Calculated properties

Compound, Symmetry, Functional, Result, experiment
HfMo2O6, P21/c, r2SCAN, mass per unit volume 7.55 g/cc; energy above the convex hull of competing phases 24 meV/atom; cohesive energy per atom 6.50 eV/atom; density of states at the Fermi energy 0.09 per eV per atom, -
BaTi2O4, Pnma, r2SCAN+U, mass per unit volume 5.54 g/cc; energy above the convex hull of competing phases 105 meV/atom, -
HfSnN2, R3m, r2SCAN+rVV10, mass per unit volume 8.75 g/cc; energy above the convex hull of competing phases 300 meV/atom; cohesive energy per atom 5.78 eV/atom, -
AuSbTe3, P1, r2SCAN+rVV10, mass per unit volume 8.10 g/cc; energy above the convex hull of competing phases 16 meV/atom; cohesive energy per atom 2.91 eV/atom; density of states at the Fermi energy 0.27 per eV per atom, -
In2N, P-3m1, r2SCAN, mass per unit volume 6.90 g/cc; energy above the convex hull of competing phases 261 meV/atom; cohesive energy per atom 3.00 eV/atom; density of states at the Fermi energy 0.24 per eV per atom, -
ZrNbWN5, Pbca, r2SCAN, mass per unit volume 6.89 g/cc; cohesive energy per atom 6.57 eV/atom, -
Mo2OBr2, C2/m, r2SCAN+U+rVV10, mass per unit volume 5.28 g/cc; energy above the convex hull of competing phases 347 meV/atom, -
CuAl2O4, I-42d, r2SCAN+U, mass per unit volume 4.06 g/cc; energy above the convex hull of competing phases 125 meV/atom, CuAl2O4 (Fd-3m): density 4532 kg/m³ (293 K)